[DFT (LDA)] W2IrRh in Cmmm: DOS near EF (about ±0.2 eV) = 0.477 states/eV per atom, avg. Fermi velocity vF = 6.882 10⁵ m/s
[DFT (LDA)] Zr4PdHg in P4/mmm, #123: DOS near EF (about ±0.2 eV) = 0.747 states/eV per atom